First-principles data

At the HSE06 level, V_Ga near the interface of SiO<sub>2</sub> on the polar faces of Al<sub>0.25</sub>Ga<sub>0.75</sub>N (0.8 Å into the Al0.25Ga0.75N from interface 1, the metal face, (0001), of Al0.25Ga0.75N against SiO2, at a site bonded to 3 N + 1 O) (remark: one site in one model; a metastable level; includes a wider rearrangement of the stack; this method missed its lab check) shows a transition level above valence band of Al0.25Ga0.75N (+1/0) of 2.26 eV, a transition level below conduction band of Al0.25Ga0.75N (+1/0) of 1.46 eV, a transition level above valence band of amorphous SiO2 (+1/0) of 3.24 eV and a transition level below conduction band of amorphous SiO2 (+1/0) of 4.24 eV.
According to r2SCAN, an N-vacancy–2H complex near the interface of an Al<sub>2</sub>O<sub>3</sub> overlayer on Al<sub>0.25</sub>Ga<sub>0.75</sub>N(0001) (depth 1.5 Å in the Al<sub>0.25</sub>Ga<sub>0.75</sub>N, Ga-polar (0001) face against Al<sub>2</sub>O<sub>3</sub>, interface 1) (remark: one site in one model; a metastable level in HSE06; the same calculation in HSE06 missed its lab check) has a transition level above valence band of Al0.25Ga0.75N (+1/0) of 2.71 eV and a transition level above valence band of Al0.25Ga0.75N (0/-1) of 2.16 eV.